DFT results

compound & case & functional & remark & α$_{zz}$/ε_0 (out-of-plane electronic polarizability per area, from the slope of potential step vs. field) [Å] \\
\hline
parallel-stacked bilayer MoS$_2$ in AbA BcB registry & bottom-up stacking notation, uppercase anions, clamped-ion calculation in an external out-of-plane field D/ε0 (up is positive) & r2SCAN+rVV10 & not checked against measurements & 10.23 \\
2L ZrSe$_2$ with antiparallel AbC-AcB stacking order & bottom-up stacking notation, uppercase anions, clamped-ion calculation in an external out-of-plane field D/ε0 (up is positive) & r2SCAN+rVV10 & not checked against measurements & 10.34 \\
a bilayer of MoSSe (S-Mo-Se from the bottom) on MoSSe (Se-Mo-S from the bottom) in AbA BcB stacking & sites lettered from the bottom, anions in capitals, in an applied vertical field D/ε0, positive upward, atoms held fixed & rev-vdW-DF2 & not checked against measurements & 10.93 \\
α-In2Se3-type monolayer of Ga2Se3 in its polar form & the polar form is taken with its fourfold metal below and sixfold above, in an applied vertical field D/ε0, positive upward, atoms held fixed & LDA & not checked against measurements & 8.17 \\
2L GaS in the parallel AbbA BccB structure & bottom-up stacking notation, uppercase anions, clamped-ion calculation in an external out-of-plane field D/ε0 (up is positive) & HSE06 on r2SCAN+rVV10 geometries & not checked against measurements & 12.29 \\
R-stacked bilayer H-MoTe$_2$ in the AbA BcB configuration & bottom-up stacking notation, uppercase anions, clamped-ion calculation in an external out-of-plane field D/ε0 (up is positive) & HSE06 on r2SCAN+rVV10 geometries & not checked against measurements & 12.48 \\
a 3-layer stack of BN in Ab Bc Ab stacking & sites lettered from the bottom, anions in capitals, in an applied vertical field D/ε0, positive upward, atoms held fixed & rev-vdW-DF2 & not checked against measurements & 6.28 \\